Calculated properties

r2SCAN predicts that CoRu3 in Pmmn has an elastic shear modulus of 152 GPa, an elastic modulus of 388 GPa, a Poisson's ratio of 0.28, a calculated density of 11.7 g/cm3, a K of 291 GPa and a universal anisotropic index of 0.11.
r2SCAN predicts that HfTaNb6 in Amm2 has an elastic shear modulus of 35.4 GPa, an elastic modulus of 99.1 GPa, a Poisson's ratio of 0.40, a calculated density of 10.3 g/cm3, a K of 166 GPa and a universal anisotropic index of 0.63.
r2SCAN gives Ta3In in P4/mmm an elastic shear modulus of 81.8 GPa, an elastic modulus of 212 GPa, a Poisson's ratio of 0.29, a calculated density of 14.6 g/cm3, a K of 169 GPa and a universal anisotropic index of 0.44.
r2SCAN gives BaHfSi2O7 in C2 an elastic shear modulus of 63.0 GPa, an elastic modulus of 164 GPa, a Poisson's ratio of 0.30, a calculated density of 5.47 g/cm3, a K of 131 GPa and a universal anisotropic index of 1.9.
r2SCAN predicts that Mg8Ru in I4/mmm has an elastic shear modulus of 33.4 GPa, an elastic modulus of 81.3 GPa, a Poisson's ratio of 0.22, a calculated density of 2.70 g/cm3, a K of 46.7 GPa and a universal anisotropic index of 2.3.
r2SCAN+U gives MgMn(CO3)2 in R-3 an elastic shear modulus of 58.2 GPa, an elastic modulus of 149 GPa, a Poisson's ratio of 0.28, a calculated density of 3.38 g/cm3, a K of 110 GPa and a universal anisotropic index of 0.85.
r2SCAN predicts that Cu2HgSnSe2S2 in C2 has an elastic shear modulus of 23.0 GPa, an elastic modulus of 61.6 GPa, a Poisson's ratio of 0.34, a calculated density of 6.05 g/cm3, a K of 65.0 GPa and a universal anisotropic index of 0.91.
r2SCAN predicts that Mn2CoPd in P4/mmm has an elastic shear modulus of 82.9 GPa, an elastic modulus of 211 GPa, a Poisson's ratio of 0.28, a calculated density of 8.54 g/cm3, a K of 157 GPa and a universal anisotropic index of 0.53.
r2SCAN predicts that CuAu6Ga in I4/mmm has an elastic shear modulus of 21.5 GPa, an elastic modulus of 61.6 GPa, a Poisson's ratio of 0.43, a calculated density of 16.6 g/cm3, a K of 147 GPa and a universal anisotropic index of 0.87.
r2SCAN+rVV10 gives Sr4SeS3 in Pm-3m an elastic shear modulus of 34.7 GPa, an elastic modulus of 85.2 GPa, a Poisson's ratio of 0.23, a calculated density of 3.89 g/cm3, a K of 52.2 GPa and a universal anisotropic index of 0.59.
r2SCAN predicts that Pt2ZnAl3 in Pmc21 has an elastic shear modulus of 61.1 GPa, an elastic modulus of 160 GPa, a Poisson's ratio of 0.31, a calculated density of 9.92 g/cm3, a K of 127 GPa and a universal anisotropic index of 1.8.
r2SCAN+rVV10 predicts that Cd3(C4O4)2(OH)2 in C2/m has an elastic shear modulus of 19.5 GPa, an elastic modulus of 52.1 GPa, a Poisson's ratio of 0.34, a calculated density of 3.72 g/cm3, a K of 46.5 GPa and a universal anisotropic index of 2.7.
r2SCAN gives CaZrRuO6 in P-31c an elastic shear modulus of 48.9 GPa, an elastic modulus of 127 GPa, a Poisson's ratio of 0.30, a calculated density of 4.58 g/cm3, a K of 92.2 GPa and a universal anisotropic index of 0.95.
r2SCAN+rVV10 predicts that C14H20N2O10 in P-1 has an elastic shear modulus of 9.2 GPa, an elastic modulus of 23.2 GPa, a Poisson's ratio of 0.26, a calculated density of 1.63 g/cm3, a K of 14.3 GPa and a universal anisotropic index of 3.1.
r2SCAN predicts that VFeB3 in Cmcm has an elastic shear modulus of 222 GPa, an elastic modulus of 524 GPa, a Poisson's ratio of 0.18, a calculated density of 5.90 g/cm3, a K of 274 GPa and a universal anisotropic index of 0.10.
r2SCAN+rVV10 predicts that Sr2CaSnS4 in P2/m has an elastic shear modulus of 34.6 GPa, an elastic modulus of 86.6 GPa, a Poisson's ratio of 0.25, a calculated density of 3.75 g/cm3, a K of 58.0 GPa and a universal anisotropic index of 0.88.
r2SCAN gives VPd2Au6 in C2/m an elastic shear modulus of 39.0 GPa, an elastic modulus of 108 GPa, a Poisson's ratio of 0.38, a calculated density of 16 g/cm3, a K of 155 GPa and a universal anisotropic index of 0.74.
r2SCAN gives AgSb5O13 in Cmcm an elastic shear modulus of 56.8 GPa, an elastic modulus of 149 GPa, a Poisson's ratio of 0.31, a calculated density of 6.29 g/cm3, a K of 133 GPa and a universal anisotropic index of 1.8.
r2SCAN gives LaRh3As in I4mm an elastic shear modulus of 47.2 GPa, an elastic modulus of 128 GPa, a Poisson's ratio of 0.36, a calculated density of 9.53 g/cm3, a K of 154 GPa and a universal anisotropic index of 0.14.
r2SCAN gives Y3PdPt8 in R3m an elastic shear modulus of 71.4 GPa, an elastic modulus of 188 GPa, a Poisson's ratio of 0.32, a calculated density of 14.7 g/cm3, a K of 174 GPa and a universal anisotropic index of 0.22.
r2SCAN+rVV10 predicts that La4AsNSe2 in P2/m has an elastic shear modulus of 44.8 GPa, an elastic modulus of 114 GPa, a Poisson's ratio of 0.27, a calculated density of 6.42 g/cm3, a K of 82.4 GPa and a universal anisotropic index of 0.98.
r2SCAN+rVV10 predicts that Ba2GdCl7 in P21/c has an elastic shear modulus of 16.0 GPa, an elastic modulus of 41.8 GPa, a Poisson's ratio of 0.31, a calculated density of 4.07 g/cm3, a K of 35.2 GPa and a universal anisotropic index of 0.18.
r2SCAN gives CaFe2Al2B in P4/mmm an elastic shear modulus of 73.3 GPa, an elastic modulus of 173 GPa, a Poisson's ratio of 0.18, a calculated density of 3.97 g/cm3, a K of 89.4 GPa and a universal anisotropic index of 0.34.
r2SCAN predicts that BaIrIn in C2/m has an elastic shear modulus of 21.7 GPa, an elastic modulus of 55.7 GPa, a Poisson's ratio of 0.28, a calculated density of 8.47 g/cm3, a K of 40.6 GPa and a universal anisotropic index of 2.3.